First-principles data

bare (100)-oriented TiC surface, ordered monolayer of the carboxylic acid C9H18O2 (R-COOH → RCOO* + ½ H2, R = octyl), 4.29 molecules per square nanometre, with 2 in the computational cell by rev-vdW-DF2 (remark: this kind of calculation missed its lab check; such tilts were far too large) -> average cant angle of the tails, measured from the surface normal 38 degrees
bare CoSi2(111), ending in a Si-Co-Si trilayer, ordered monolayer of the thiol C12H26S (R-SH → RS* + ½ H2, R = dodecyl), 3.28 molecules per square nanometre, with 2 in the computational cell by rev-vdW-DF2 (remark: this kind of calculation missed its lab check; such tilts were far too large) -> average cant angle of the tails, measured from the surface normal 52.5 degrees